Calculated properties

r2SCAN predicts that an O atom (bonded to 3 In and 1 Zn; 3.75 Å from the defect) at an O vacancy holding one H (charge +1; as H on metal; the missing O was bonded to 1 In, 1 Ga and 2 Zn; nearest metals Zn at 1.7 Å, Zn at 1.9 Å, Ga at 2.2 Å, In at 2.5 Å and Zn at 3.1 Å) in low-density amorphous InGaZnO4 (4.75 g/cm³) (remark: not checked against measurements; a learned potential made the glass; without the cell's charged background, about 0.2 eV higher per unit of positive charge; with the core hole its sign may differ) has an initial-state chemical shift of the O 1s binding energy from its mean in the defect-free film of 0.04 eV and a change in the atom's initial-state O 1s binding energy on introducing the defect of 0.05 eV.